Formula & Symmetry & System & Method & a$_{iso}$(¹⁷O) [MHz] & A$_{dip}$(¹⁷O) (A∥ = A$_{iso}$ + 2A_dip) [MHz] & Nuclear quadrupole coupling constant of ¹⁷O [MHz] & η & Local spin population from Voronoi analysis [electrons] & Local s-channel spin population (PAW-sphere projection) [electrons] \\
\hline
monoclinic HfO$_2$ & P2$_1$/c & Cu$_{i}$–Sr$_{Hf}$ center, charge 0, spin 1/2, about C1 symmetry, nucleus: O with 1 Cu at 1.90 Å, 2 Hf at 2.11 to 2.12 Å and 1 Sr at 2.42 Å, 1.9 Å from the atom with the most spin & DFT-HSE06 & -29.7 & -16.4 & 4.68 & 0.86 & 0.091 & 0.004 \\